Computed values

1. tetragonal ZnIn2SnAs4 [I-42m, no. 121]: r2SCAN+rVV10 VB1–VB2 splitting 0.00 eV
2. monoclinic PdRhF6 [P21/c, no. 14]: DFT-r2SCAN electron effective mass me* along the b direction 5.8 m0, electron effective mass me* along the a direction 8.8 m0
3. FePtSb4 [P2/m]: DFT-r2SCAN normalized volume derivative of the magnetic moment, (V/M)(dM/dV) 3.68, bulk modulus 86.4 GPa
4. rhombohedral Sc3O [R-3c, no. 167]: DFT-r2SCAN shear modulus 42.6 GPa, Young's modulus 111 GPa, Poisson ratio 0.30, ρ 3.54 g/cm^3, bulk modulus 92.8 GPa, universal elastic anisotropy index 0.64
5. trigonal KCaTmBr6 [P-31c, no. 163]: r2SCAN+rVV10 (remark: 4f levels left out) E_hull 6 meV atom⁻¹, ρ 3.85 g/cm^3
6. monoclinic Mn4PdS8 [C2/m, no. 12]: DFT-r2SCAN stiffness matrix element C11 103 GPa, stiffness matrix element C12 33.6 GPa, stiffness matrix element C13 30.5 GPa, stiffness matrix element C22 126 GPa, stiffness matrix element C23 38.8 GPa, stiffness matrix element C33 74.6 GPa
7. rhombohedral BaCaRhGa [R3m, no. 160]: r2SCAN+rVV10 width of the hyperbolic frequency range 0.00 eV, average interband ε₂ between 800 and 2500 nm 34
8. tetragonal SrCaB12 [P4/mmm, no. 123]: DFT-r2SCAN Sr 4d projected DOS at the Fermi level (states/eV per Sr atom) 0.020, Ca 3d projected DOS at the Fermi level (states/eV per Ca atom) 0.019, B 2p projected DOS at the Fermi level (states/eV per B atom) 0.010